| Compound | Symmetry | System | Functional | Remark | Formation energy relative to that of off-center O on Si's site, at the 8h Si site [eV] |
|---|---|---|---|---|---|
| W5Si3 | I4/mcm | O at a vacancy of W near W on Si's site, replacing one 8h Si atom | RPBE | not checked against measurements; may not be converged with the cell's size | -0.53 |